Calculations on Al2 Ga1 P1 Sb2 [I-4m2, tetragonal] with DFT (PBEsol) yield a hole effective mass (harmonic mean over directions) of 0.143 m0 and a highest zone-center phonon frequency of the computed cell of 373.6 cm-1. Calculations on TaNbAsP [Imm2] with DFT (PBEsol) (remark: without LO-TO splitting) yield a highest Γ-point phonon frequency of 383 cm-1. Calculations on a neutral arsenic-site vacancy (V_As) in gallium(III) arsenide (32 atoms/cell) with DFT (PBE) (remark: doubtful) yield a total spin moment ms of the cell of 0.320 Bohr magnetons and a max. atomic spin moment ms of 0.028 Bohr magnetons. With DFT (PBE), we obtain for a substitutional fluorine impurity at the oxygen site (F_O) (site 2 of 3) in Li5 O5 Ta1 [C2/m, monoclinic] (F doping level: 10%) an a of 9.852 Å, a lattice parameter b of 4.034 Å, a c lattice constant of 5.936 Å, a mean distance between the dopant and its 6 nearest neighbours of 2.199 Å and a volumetric strain based on volume per atom of 1.441 %. With PET-OMAD-S (machine-learned potential), we obtain for the (11-20) surface of SnGe3 [P3m1] (8.3 Å film, hydrogen-capped) a surface formation energy with respect to the bulk and H2 molecules of 0.323 J m⁻². Calculations on the (001) face of karrooite (magnesium dititanate) (10.1 Å thick layer) with DFT (PBE) yield a conduction band minimum below the vacuum level of 3.9 eV. Calculations on the (0001) face of corundum-type titanium sesquioxide (9.3 Å thick layer) with RPBE yield a vacuum work function of 2.4 eV. When Ti2O3 (R-3c) is measured, the work function is 3.9 eV (single crystal, (10-12) face, UHV cleaved). Calculations on the (100) face of perovskite barium zirconium sulfide [Pnma, orthorhombic] (3.5 Å thick layer) with DFT (PBEsol) yield a VBM depth below vacuum of 4.8 eV. With DFT (PBEsol), we obtain for the (100) face of ordered Hf0.5Ti0.5O2 [P-42_1m, tetragonal] (9.5 Å thick layer) a computed band-gap energy of 2.8 eV. In experiments on Hf0.5Ti0.5O2 (orthorhombic, Pbcn), the optical gap is 3.42 eV (film, as deposited, indirect allowed transition, XPS Hf:Ti 0.48:0.52, optical absorption). Calculations on the (100) face of Al1 As1 Ga2 Sb2 [Imm2, orthorhombic] (6.4 Å thick layer) with WC yield a VBM depth below vacuum of 4.6 eV. With RPBE, we obtain for Bi substituting for Sr in tetragonal SrHfO3 [I4/mcm] (1 in 8) a total spin moment ms of the cell of 1 Bohr magnetons and a max. atomic spin moment ms of 0.588 Bohr magnetons. Calculations on the (11-20) face of ordered Ge0.25Si0.75 [R3m, rhombohedral] (slab thickness 7.8 Å, H-passivated) with HSE06@PBE yield a conduction band minimum below the vacuum level of 3.2 eV.